Computed values

AgCrHfS4 in Imma by r2SCAN -> avg. on-site spring constant k of Ag 66 N/m, avg. on-site spring constant k of Cr 159 N/m, avg. on-site spring constant k of Hf 156 N/m, avg. on-site spring constant k of S 142 N/m